DFT results

A (001)-oriented surface of monoclinic AlTaO₄ (aluminum tantalate) (C2/m) (12.3-Å-thick slab) was studied in DFT (PBE) (remark: doubtful: it includes the strain energy of another functional's geometry), where its γ_surf equals 0.71 J/m². Within DFT (PBEsol), tetragonal diplatinum silicide(101) surface (9.9-Å-thick slab) (remark: doubtful: it includes the strain energy of another functional's geometry) is found to have a γ_surf of 1.47 J/m². Within PBE+D3, tetragonal Ag₂KAsO₄(100) surface (I-42m) (14.7-Å-thick slab) (remark: doubtful: it includes the strain energy of another functional's geometry) is found to have a γ_surf of 0.50 J/m². Within DFT (PBE), orthorhombic ordered Zr₀.₅Ti₀.₅Si(100) surface (Pmn2₁) (5.6-Å-thick slab) is found to have a γ_surf of 1.81 J/m². Within r2SCAN meta-GGA, a (001)-oriented surface of monoclinic Ru₂GaBi intermetallic (P2₁) (15.2-Å-thick slab) (remark: doubtful: it includes the strain energy of another functional's geometry) is found to have a γ_surf of 0.81 J/m². Within PET-OMat-S (machine-learned potential), orthorhombic nickel germanide(100) surface (10.7-Å-thick slab) is found to have a γ_surf of 1.63 J/m². Within SevenNet-l3i5 (machine-learned potential), the (100) surface of MgNb2O6 (P-421m) (9.5 Å film) is found to have a γ_surf of 0.79 J/m². Within DFT (PBEsol), monoclinic AlGa₃P₂As₂(010) surface (Cm) (3.9-Å-thick slab) is found to have a γ_surf of 0.64 J/m². L12 NiFe₃(111) surface (Pm-3m) (8.3-Å-thick slab) was studied in WC (remark: doubtful: it includes the strain energy of another functional's geometry), where its γ_surf equals 2.43 J/m². Within DFT (PBEsol), the (11-20) surface of TaVN2 (P-6m2) (8.5 Å film) is found to have a γ_surf of 3.30 J/m². The (11-20) surface of CdHgSTe (R3m) (6.6 Å film) was studied in DFT (PBEsol), where its γ_surf equals 0.23 J/m². A (111)-oriented surface of cubic Fe (iron) (Fm-3m) (5.9-Å-thick slab) was studied in MACE-MPA-0 (machine-learned potential), where its γ_surf equals 2.31 J/m². Experiment gives Fe (phase not stated) a mean surface energy of 2.1 J/m² (generally measured just below melting point). A (11-20)-oriented surface of rhombohedral NiFe intermetallic (R-3m) (6.2-Å-thick slab) was studied in PET-OMat-S (machine-learned potential), where its γ_surf equals 2.34 J/m². rock-salt titanium carbide(001) surface (8.6-Å-thick slab) was studied in WC (remark: doubtful: it includes the strain energy of another functional's geometry), where its γ_surf equals 1.92 J/m². As measured, TiC (Fm-3m) has a mean surface energy of 1.19 J/m² (polycrystal). A (11-20)-oriented surface of trigonal AuPdSn₂ intermetallic (P-3m1) (6.3-Å-thick slab) was studied in DFT (PBE), where its γ_surf equals 0.75 J/m². tetragonal zinc bismuth oxide ZnBi₂O₆(001) surface (P4₂/mnm) (19.9-Å-thick slab) was studied in PET-OMat-S (machine-learned potential), where its γ_surf equals 1.49 J/m². orthorhombic ordered NbAs₀.₅P₀.₅(010) surface (Imm2) (3.4-Å-thick slab) was studied in DFT (PBEsol) (remark: doubtful: it includes the strain energy of another functional's geometry), where its γ_surf equals 2.09 J/m². The (100) surface of Co2ZrSi2 (I4/mmm) (3.7 Å film) was studied in PET-OMat-S (machine-learned potential), where its γ_surf equals 2.27 J/m². hexagonal CaKCO₃F(11-20) surface (P-6m2) (7.7-Å-thick slab) was studied in SevenNet-0 (machine-learned potential), where its γ_surf equals 0.46 J/m². Within DFT (PBEsol), the (111) surface of Sn (Fm-3m) (13.7 Å film) is found to have a γ_surf of 0.38 J/m². As measured, Sn (I41/amd) has a mean surface energy of 0.68 J/m² (polycrystal). Within PET-OMAD-S (machine-learned potential), the (100) surface of LaPd2Ge2 (I4/mmm) (8.7 Å film) is found to have a γ_surf of 1.06 J/m². trigonal hafnium zirconium nitride HfZr₂N₃(10-10) surface (P-3m1) (11.2-Å-thick slab) was studied in PET-OMAD-S (machine-learned potential), where its γ_surf equals 2.79 J/m². Within r2SCAN meta-GGA, monoclinic Sb₂AsS₂(110) surface (C2/m) (3.7-Å-thick slab) (remark: doubtful: it includes the strain energy of another functional's geometry) is found to have a γ_surf of 0.36 J/m². Within revPBE, trigonal ordered In₀.₅Al₀.₅Sb(11-20) surface (P3m1) (6.7-Å-thick slab) (remark: doubtful: it includes the strain energy of another functional's geometry) is found to have a γ_surf of 0.34 J/m².